Simulation summary

chlorinated monoclinic HfO2(-111), with 9.2 Cl per nm², reaction Hf(CH3CN)* + CH3CN(g) → Hf(CH3CN)2* at a top Hf atom (originally bonded to 4 O and 3 Cl), 1.31 nm² cell | r2SCAN+rVV10 (remark: not checked against measurements; a state may be metastable; includes the strain of a crowded layer; may include a rearrangement of the surface) | ΔE of ligand uptake -0.51 eV
clean β-Ga2O3(010), reaction Ga(hfac)2* + Hhfac(g) → Ga(hfac)3* + H* (on O) at a top Ga atom (originally bonded to 3 O), 1.37 nm² cell | HSE06-D3(BJ)//r2SCAN+rVV10 (remark: not checked against measurements; a state may be metastable; crowded by its periodic images; the surface is metastable, as it has a lower form) | ΔE of ligand uptake -1.85 eV
SnF4(001), reaction Sn(SCH3)2* + F* + CH3SH(g) → Sn(SCH3)3* + HF(g) at a top Sn atom (originally bonded to 6 F), 1.65 nm² cell | HSE06-D3(BJ)//r2SCAN+rVV10 (remark: not checked against measurements; a state may be metastable) | ΔE of ligand uptake 0.07 eV
fluorinated monoclinic ZrO2(-111), with 18.0 F per nm², reaction Zr(acac)2* + F* + Sn(acac)2(g) → Zr(acac)3* + SnF(acac)(g) at a top Zr atom (originally bonded to already come out onto the surface, 6.4 Å from its site, and has 6 F), in a rebuilt form of the surface, 1.33 nm² cell | r2SCAN+rVV10 (remark: not checked against measurements; crowded by its periodic images; includes a rearrangement of the surface; the surface has many rebuilt forms, and lower ones may exist; the surface is metastable, as it has a lower form) | ΔE of ligand uptake -0.19 eV
Cu(111) with an adatom, reaction Cu* + CH3COOH(g) → Cu(CH3COO)* + 0.5 H2(g) at the added Cu atom (originally bonded to 3 Cu), 1.37 nm² cell | RPBE//r2SCAN+rVV10 (remark: not checked against measurements) | ΔE of ligand uptake -0.25 eV
adsorbate-free anatase TiO2(101), reaction Ti(hfac)* + Hhfac(g) → Ti(hfac)2* + H* (on O) at a top Ti atom (originally bonded to 5 O), 1.55 nm² cell | ωB97M-V//r2SCAN+rVV10 (remark: not checked against measurements; a state may be metastable; crowded by its periodic images) | ΔE of ligand uptake -0.45 eV
fluorinated α-Al2O3(0001), with 15.3 F per nm², reaction Al(acac)* + F* + Hacac(g) → Al(acac)2* + HF(g) at a top Al atom (originally bonded to 3 O and 3 F), 1.37 nm² cell | ωB97M-V//r2SCAN+rVV10 (remark: not checked against measurements; a state may be metastable) | ΔE of ligand uptake 0.04 eV
amorphous AlOF, reaction Al* + PMe3(g) → Al(PMe3)* at a top Al atom (originally bonded to 4 F and 2 O), in a rebuilt form of the surface, 1.39 nm² cell | ωB97M-V//r2SCAN+rVV10 (remark: not checked against measurements; a state may be metastable; one site of one small amorphous model) | ΔE of ligand uptake -0.93 eV
ZnF2(110), reaction Zn* + F* + HI(g) → ZnI* + HF(g) at a top Zn atom (originally bonded to 5 F), 1.65 nm² cell | rev-vdW-DF2//r2SCAN+rVV10 (remark: not checked against measurements) | ΔE of ligand uptake -0.50 eV
ScF3(100) at its fivefold site, reaction ScBr2* + F* + SiBr4(g) → ScBr3* + SiFBr3(g) at a top Sc atom (originally bonded to 5 F), 1.62 nm² cell | HSE06-D3(BJ)//r2SCAN+rVV10 (remark: not checked against measurements; a state may be metastable) | ΔE of ligand uptake 0.17 eV
LiF surface with (100) orientation, reaction Li* + F* + Al(CH3)3(g) → Li(CH3)* + AlF(CH3)2(g) at a top Li atom (originally bonded to 5 F), 1.18 nm² cell | ωB97M-V//r2SCAN+rVV10 (remark: not checked against measurements) | ΔE of ligand uptake 1.45 eV
MgCl2(10-14), reaction Mg(CF3COO)* + Cl* + CF3COOH(g) → Mg(CF3COO)2* + HCl(g) at a top Mg atom (originally bonded to 5 Cl), 1.56 nm² cell | RPBE//r2SCAN+rVV10 (remark: not checked against measurements) | ΔE of ligand uptake 0.28 eV
F-terminated bixbyite In2O3(111) (3.4 F nm⁻²), reaction InCl* + F* + SiCl4(g) → InCl2* + SiFCl3(g) at a top In atom (originally bonded to 3 O and 3 F), 1.78 nm² cell | RPBE//r2SCAN+rVV10 (remark: not checked against measurements; a state may be metastable) | ΔE of ligand uptake -0.58 eV
LaF3 surface with (0001) orientation, reaction LaBr* + F* + SiBr4(g) → LaBr2* + SiFBr3(g) at a top La atom (originally bonded to 9 F), 1.33 nm² cell | HSE06-D3(BJ)//r2SCAN+rVV10 (remark: not checked against measurements) | ΔE of ligand uptake -0.82 eV
α-AlF3(01-12) at its fivefold site, reaction Al* + CO(g) → Al(CO)* at a top Al atom (originally bonded to 5 F), 1.92 nm² cell | r2SCAN+rVV10 (remark: not checked against measurements) | ΔE of ligand uptake -1.01 eV
bare rutile SnO2(110), reaction Sn(tfac)* + Htfac(g) → Sn(tfac)2* + H* (on O) (tfac = trifluoroacetylacetonate) at a top Sn atom (originally bonded to 5 O), 1.29 nm² cell | RPBE//r2SCAN+rVV10 (remark: not checked against measurements; a state may be metastable; crowded by its periodic images; sensitive to the slab's thickness) | ΔE of ligand uptake 1.51 eV